{"formula": "near-interface regular Zn–O bond, a-HfO2 on a-InGaZn4O7", "case": "0.2 Å into the amorphous HfO2 from interface 1, total charge 0, reaction: among the atoms of Zn-O + H2O, a step that breaks O-Hf and O-H and forms Ga-O, Zn-O, Zn-O, O-Hf and O-H", "xc": "r2SCAN+rVV10", "remark": "one path at one site in one model; the products have a lower arrangement; not checked against measurements", "E_FS − E(site⁰) − E(H2O, gas) [eV]": -0.05}
{"formula": "a regular Si-N bond near the interface of Si3N4 on the polar faces of GaN", "case": "1.1 Å into the amorphous Si3N4 from interface 2, the N face, (000-1), of GaN against Si3N4, total charge 0, reaction: Si-N + H2O → Si-OH + H-N", "xc": "r2SCAN meta-GGA", "remark": "one path at one site in one model; the bonds that change differ from those named; an end point may not be fully relaxed; may include a change elsewhere in the stack; the path dips below its end; not checked against measurements", "E_FS − E(site⁰) − E(H2O, gas) [eV]": -0.27}
{"formula": "near-interface regular Zn–O bond, a-Al2O3 on a-InGaZn4O7", "case": "0.1 Å into the amorphous InGaZn4O7 from interface 2, total charge 0, reaction: Zn-O + H2O → Zn-OH + H-O", "xc": "HSE06 hybrid DFT", "remark": "one path at one site in one model; the bonds that change differ from those named; an end point may not be fully relaxed; the path dips below its end; not checked against measurements", "E_FS − E(site⁰) − E(H2O, gas) [eV]": 0.91}
{"formula": "near-interface regular In–O bond, a-Al2O3 on a-InGaZnO4", "case": "3.3 Å into the amorphous InGaZnO4 from interface 2, total charge 0, reaction: In-O + H2O → In-OH + H-O", "xc": "r2SCAN meta-GGA", "remark": "one path at one site in one model; may include a change elsewhere in the stack; the products have a lower arrangement; not checked against measurements", "E_FS − E(site⁰) − E(H2O, gas) [eV]": 0.14}